Simulation summary

In4Al2B2Sb3As5 (Pm) | HSE06 (remark: doubtful: it includes the strain energy of another functional's geometry) | configurational energy (Amm2 ordering taken as zero): 11.31 meV per atom
KLaTi2O6 (P4/mmm) | r²SCAN+rVV10 (remark: doubtful: it includes the strain energy of another functional's geometry) | configurational energy (Amm2 ordering taken as zero): 19.20 meV per atom
Ta3CN2 (Ima2) | LDA (remark: doubtful: it includes the strain energy of another functional's geometry) | configurational energy (Amm2 ordering taken as zero): -5.115 meV per atom
In2Ga2P3Sb (Cmm2), Imm2 order | r²SCAN (remark: doubtful: it includes the strain energy of another functional's geometry) | configurational energy (Amm2 ordering taken as zero): -3.420 meV per atom
WCr2B3 (C2/m) | PBE (remark: doubtful: it includes the strain energy of another functional's geometry) | configurational energy (Amm2 ordering taken as zero): 9.368 meV per atom
BaSrZr2O6 (P4/mmm) | PET-OMat-S (machine-learned potential) | configurational energy (Amm2 ordering taken as zero): 2.150 meV per atom
ScNb2VB4 (P1) | vdW-DF-cx (remark: doubtful: it includes the strain energy of another functional's geometry) | configurational energy (Amm2 ordering taken as zero): -16.75 meV per atom
Hf3ZrO8 (P-42m) | PBEsol | configurational energy (Amm2 ordering taken as zero): 0.070 meV per atom
ScInN2 (P4/mmm) | PET-OMat-S (machine-learned potential) | configurational energy (Amm2 ordering taken as zero): 12.20 meV per atom
PbSi3C4 (P-43m) | PBE+D3 (remark: doubtful: it includes the strain energy of another functional's geometry) | configurational energy (Amm2 ordering taken as zero): -31.80 meV per atom
WMoO5 (C2/m), C2/m order with 71% unlike pairs | PET-OMat-S (machine-learned potential) | configurational energy (Amm2 ordering taken as zero): 6.409 meV per atom
Nb2CN (Cmmm), Cmmm order | PBE (remark: doubtful: it includes the strain energy of another functional's geometry) | configurational energy (Amm2 ordering taken as zero): -7.912 meV per atom
HfZr3O8 (P-42m) | rSCAN (remark: doubtful: it includes the strain energy of another functional's geometry) | configurational energy (Amm2 ordering taken as zero): -0.077 meV per atom
Ga4NPAs2 (Amm2), ordered Imm2 structure with 50% unlike-atom pairs | SCAN (remark: doubtful: it includes the strain energy of another functional's geometry) | configurational energy (Amm2 ordering taken as zero): -0.024 meV per atom
Hf3SnO8 (C2/c) | PBEsol (remark: doubtful: it includes the strain energy of another functional's geometry) | configurational energy (Amm2 ordering taken as zero): -4.013 meV per atom
WMoS3O (Imm2) | TPSS (remark: doubtful: it includes the strain energy of another functional's geometry) | configurational energy (Amm2 ordering taken as zero): 43.54 meV per atom
ScPb2TaO6 (Pmm2), Pmm2 order with 67% unlike pairs | PBEsol | configurational energy (Amm2 ordering taken as zero): -1.896 meV per atom
Hf3ZrN2 (Immm) | LDA (remark: doubtful: it includes the strain energy of another functional's geometry) | configurational energy (Amm2 ordering taken as zero): 0.334 meV per atom
MgCdZn2O4 (P1) | PBE0 (remark: doubtful: it includes the strain energy of another functional's geometry) | configurational energy (Amm2 ordering taken as zero): -6.856 meV per atom